First-principles data

Within DFT-PBEsol, SnCd6S3Te4 (Cm) (on the lattice of SnGe6S3Te4) (remark: doubtful: a label or description may not fit the structure that was computed) is found to have a mean distance from the Cd site to its first shell of neighbours of 2.748 Å.